Within AM05, BeZn4Se2Te3 (Cm, No. 8) (remark: doubtful: it includes the strain energy of another functional's geometry) is found to have a ΔH_f of -0.5 eV atom⁻¹.